First-principles data

We ran r²SCAN+rVV10 on a gain peak (mostly the umbrella of CH3 bonded to Si) in the infrared difference spectrum (after less before, reacting groups only, field normal to the surface, 20 cm-1 line width) of the step SiH3CH3(g) → SiH2CH3* + H* (at neighbouring atoms of two dimers in one row (bare Si and bare Ge)) on bare Si(001) slab with the (2×1) reconstruction (supercell cross-section 2.4 nm²) (remark: not checked against measurements; this method's intensities are noisy on Si and Ge, and weak ones by twofold or more; the product may have lower forms) and found that its infrared intensity gained (per cell, as that of one line of the same height) is 3.8 km/mol.
When an O atom (neighbours Zn at 1.90 Å (which has 3 O), Zn at 1.96 Å (4 O), Zn at 1.97 Å (4 O), Zn at 2.00 Å (4 O); 2.68 Å from the defect) at an O vacancy (charge +2; the missing O was bonded to 1 In and 2 Zn; nearest metals In at 2.1 Å, Zn at 2.3 Å, Zn at 3.0 Å, Ga at 3.3 Å and Zn at 3.4 Å) in amorphous phase of In-Ga-Zn-O with 1:3:6 cation stoichiometry (convolved with a 1 eV broadening function, energies calibrated on the observed peak of ZnO) is calculated with LAK with a full core hole on r²SCAN geometries (remark: not checked against measurements; a learned potential made the glass), the peak cross-section of the O K-edge absorption (1st of 3 peaks) is 1.06 Mb, the peak cross-section of the O K-edge absorption (2nd of 3 peaks) is 0.99 Mb and the peak cross-section of the O K-edge absorption (3rd of 3 peaks) is 0.45 Mb.
When a H interstitial in monoclinic HfO2 (charge 0, spin 1/2, about C1 symmetry, nucleus: H with 1 O at 1.80 Å and 2 Hf at 2.13 to 2.50 Å, part of the defect and with the most spin) is calculated with HSE (remark: this charge is never the stable one), the isotropic ¹H hyperfine coupling a is 1123 MHz, the axial ¹H hyperfine coupling b (A∥ = a + 2b) is 6.33 MHz, the net spin on the atom (in its Voronoi cell) is 0.607 electrons, the net s spin on the atom (in its PAW sphere) is 0.297 electrons and the net p spin on the atom (in its PAW sphere) is 0.003 electrons.
We ran ωB97M-V//ωB97X-D3(BJ) on gaseous SnMe3(OAc) (name: (acetato)trimethyltin) and found that its change in the cation's energy on relaxing from the neutral's geometry is -1.34 eV.
We ran transition-state theory on optB88-vdW//r²SCAN+rVV10 (no better than guessing on published processes) on the initial uptake of bis(cyclopentadienyl)dihydridomolybdenum with no inhibitor on clean C54-TiSi2(001) relative to a-SiO2 with a surface coverage of 4.1 OH nm⁻² (p_precursor = 10 Pa) (remark: r2SCAN+rVV10 missed its lab check on sticking probabilities; first steps on ideal surfaces, not a film's selectivity; one patch of a glass that a learned potential made; the limits are for a further step that takes 1 s or no time; the slab has a lower form; this approach missed its lab check on selectivity; uptake on SiO2 may be too high; uptake on TiSi2(001) may be too high) and found that its lower limit of log10 of the uptake rate on TiSi2(001) over that on SiO2 (150 °C) is 0.0, its lower limit of log10 of the uptake rate on TiSi2(001) over that on SiO2 (250 °C) is 1.1, its upper limit of log10 of the uptake rate on TiSi2(001) over that on SiO2 (150 °C) is 2.9 and its upper limit of log10 of the uptake rate on TiSi2(001) over that on SiO2 (250 °C) is 3.2.
We ran RPBE on Au on Co's site in hcp Co (space group P63/mmc) (remark: this method missed its lab check) and found that its relaxation volume is 7.8 Å³, its slope of the formation energy with tensile biaxial strain in the (001) plane is -145 meV/% and its slope of the formation energy with tensile strain under uniaxial stress along [100] is -41 meV/%.
When the gas-phase dissociative electron attachment e⁻ + Ge(vinyl) → Ge + C2H3⁻ is calculated with CCSD(T)//ωB97X-D3(BJ) (remark: not checked against measurements; an atom's spin-orbit lowering may be too small), the thermochemical threshold energy at 0 K is 2.32 eV.
When the reaction Al(Me-amd)(CH3)* → Al(CH3)* + Me-amd* on Rh(111) (Me-amd: N,N'-dimethylacetamidinate) is calculated with rev-vdW-DF2 (remark: this method missed its lab check), the activation barrier from the adsorbed reactant is 0.43 eV.
When the (111) ESF in Ge (space group Fd-3m, No. 227) is calculated with LDA on r²SCAN geometries (remark: not checked against measurements), the fault energy is 66.2 mJ/m².
We ran CCSD(T)//PBE0-D3(BJ) on the gas-phase reaction SeH(vinyl) → Se + C2H4 (remark: not checked against measurements) and found that its reaction enthalpy at 298 K is 154.6 kJ/mol.
When an In atom (bonded to 6 O; 3.61 Å from the defect) at an O vacancy (charge +2; the missing O was bonded to 2 Ga and 2 Zn; nearest metals Ga at 2.1 Å, Zn at 2.2 Å, Zn at 2.3 Å, Ga at 2.3 Å and In at 3.4 Å) in a-InGaZnO4 (cooling rate 3 K/ps) is calculated with r²SCAN (remark: not checked against measurements; a learned potential made the glass; without the cell's charged background, about 0.2 eV higher per unit of positive charge; with the core hole its sign may differ), the initial-state In 1s binding-energy shift (relative to its element's mean in the defect-free film) is 0.46 eV and the initial-state In 1s binding-energy shift (relative to the same atom without the defect) is 0.21 eV.
When an isolated slab with 6 metal-atom layers built from bulk ferroelectric Pca21 Hf0.5Zr0.5O2 in the (100) orientation (polar axis c, Hf and Zr in alternate planes, 1×2 cell, bare, doped with 1 Ge for Hf per 51 Å² cell, dopants in the middle layers) is calculated with r²SCAN+rVV10 (remark: not checked against measurements; includes the doped film's leaving its phase; the k-mesh can miss a band edge), the ionisation energy (face with the higher vacuum level before doping) is 7.63 eV, the ionisation energy (face with the lower vacuum level before doping) is 7.56 eV, the electron affinity (face with the higher vacuum level before doping) is 3.52 eV, the electron affinity (face with the lower vacuum level before doping) is 3.45 eV and the theoretical band gap (counting any surface states) is 4.1 eV.
We ran r²SCAN-D4/SMD//B3LYP-D4 with no outer waters and a literature proton hydration energy on the aqueous equilibrium [Zr(O2)(OH)2(H2O)2] ⇌ [Zr(O2)(OH)3(H2O)]⁻ + H⁺ (ligand, in any protonation state: peroxide) (remark: the same calculation in ωB97M-V/SMD missed its lab check; the method's mean absolute error on like measurements is 4.0 log units) and found that its pKa at 25 °C is 7.3.
When Ni occupying the Al site at the (110) glide plane, sheared to the top of the [001] slip barrier, in RuAl (space group Pm-3m, No. 221) is calculated with r²SCAN (remark: this method probably overstates the magnetism), the Bader charge of Ni (on the site nearest the fault plane) is 0.02 e, the distance from Ni to its nearest atom (on the site nearest the fault plane) is 2.408 Å, the Bader charge of Ni (far from the fault) is 0.06 e and the distance from Ni to its nearest atom (far from the fault) is 2.54 Å.
We ran RPBE ΔSCF on r²SCAN+rVV10 geometries on a C atom (bonded to 2 H and 2 C; one of 2 alike) of intact adsorbed tricarbonyl(1,3-cyclohexadiene)ruthenium on clean (100) surface of TiN (adsorbed at a surface density of 0.86 × 10¹⁴ per cm²) (remark: not checked against measurements; the hole is probably overscreened in this small cell; a charge-transfer final state, so the main line may lie higher) and found that its core-level C 1s binding-energy shift (relative to C bonded to 2 H and 2 C in gaseous Ru(chd)(CO)3, after adding the adsorbate-free surface's work function) is -2.26 eV.
When Zr_W defect in a free-standing 2H-WSe2 monolayer is calculated with HSE (remark: such values missed their lab check), the transition level above valence band (-1/-2) is 1.55 eV, the transition level below conduction band (-1/-2) is 0.52 eV and the transition level relative to the vacuum level (-1/-2) is -3.92 eV.
We ran HSE06-D3(BJ) on r²SCAN+rVV10 geometries on a bilayer of MoSSe (S-Mo-Se from the bottom) on WSe2 midway between AbA BaB and AbA CbC stacking (sites lettered from the bottom, anions in capitals, strained to a common lattice) (remark: not checked against measurements; sensitive to the layer spacing, which this method didn't relax) and found that its energy relative to AbA BaB stacking is 34.46 meV per unit cell.
We ran RPBE//r²SCAN+rVV10 on AlN(10-10), with one NH2 on each top Al and one H on each top N, after adsorbing 1.1 HCl per nm² (0.93 nm^2 surface supercell) and found that its shift of the vacuum level from the unmodified surface (against the potential deep in the slab) is 0.44 eV.
When interstitial N (N_i) diffusion in AuAl2 (space group Fm-3m, No. 225) (highest saddle point along the three-dimensional migration path, N adjacent to 2 Al and 1 Au) is calculated with r²SCAN, the vibrational energy ħω of N in the fixed host (lower of two modes across the path) is 37 meV and the vibrational energy ħω of N in the fixed host (higher of two modes across the path) is 88 meV.
When tetragonal P42/nmc ZrO2 co-doped with Gd on 3.12% of cation sites and F on 1.56% of anion sites (zero pressure, one Zr31GdO63F SQS) is calculated with r²SCAN (remark: the same calculation in r2SCAN+rVV10 missed its lab check), the mean static permittivity (at fixed strain) is 58.9, the lowest principal static permittivity (at fixed strain) is 18.3, the middle principal static permittivity (at fixed strain) is 75.4 and the highest principal static permittivity (at fixed strain) is 83.0.
We ran B2GP-PLYP-D3(BJ)//ωB97X-D3(BJ) on the gas-phase dissociation SiF3 → SiF2 + F (remark: not checked against measurements) and found that its bond dissociation energy at 0 K is 4.51 eV.
When Ni substituting for Ge in alpha-GeSe is calculated with r²SCAN+rVV10 with HSE06 band edges (remark: less sure for a partly filled d or f shell; this method missed its lab check), the transition level above valence band (0/-1) is 0.67 eV, the transition level below conduction band (0/-1) is 0.69 eV, the transition level above valence band (-1/-2) is 0.93 eV and the transition level below conduction band (-1/-2) is 0.43 eV.
We ran B2GP-PLYP-D3(BJ)//ωB97X-D3(BJ) on electron-impact dissociative attachment of CH2ClCH2Cl gas forming CH2ClCHCl and H⁻ (parent molecule: 1,2-dichloroethane) (remark: not checked against measurements) and found that its thermochemical threshold energy at 0 K is 3.53 eV.
When a Zn atom (bonded to 5 O; 3.92 Å from the defect) at an O vacancy holding two H (charge 0; as two H on metals; the missing O was bonded to 3 In; nearest metals In at 2.0 Å, In at 2.2 Å, In at 2.5 Å, Zn at 2.6 Å and In at 3.6 Å) in amorphous phase of In-Ga-Zn-O with 3:1:1 cation stoichiometry is calculated with HSE06 on r²SCAN geometries (remark: such values missed their lab check; a learned potential made the glass), the quadrupole coupling C_Q of ⁶⁷Zn is 26.7 MHz.